Compound & Symmetry & Case & Method & Remark & Result \\
\hline
Ba₃Mn₂O₈ & R3̄m & - & Boltzmann equation in r²SCAN+U & without scattering by spins & lattice thermal conductivity anisotropy κ_max/κ_min at room temperature (r2SCAN+U, BTE) 1.19; r2SCAN+U BTE phonon thermal conductivity κph in the direction of poorest heat conduction at room temperature 0.93 W m-1 K-1; mean phonon thermal conductivity κph at room temperature calculated using r2SCAN with a Hubbard U correction 0.983 W m-1 K-1 \\
LaPd₄Te₂ & P4₂/mnm & - & r2SCAN & - & ρ(300 K) 95.2 μΩ cm \\
MoTe₂O₇ & P2₁/c & - & r²SCAN+rVV10 with independent particles and HSE06's gap, where absorption reaches 1 per μm & by direct transitions alone, 0.08 eV above the indirect gap & threshold energy hν for an absorption coefficient of 1 per micron 4.06 eV \\
Sc₂HfTiSn₂ & P4̄m2 & gap: HSE06, wavelength: 248, period: 100, width: 30, height: 150 & r²SCAN, with independent particles & - & n (film, λ = 248 nm) 2.28; imaginary refractive index k of the film at 248 nm 1.99 \\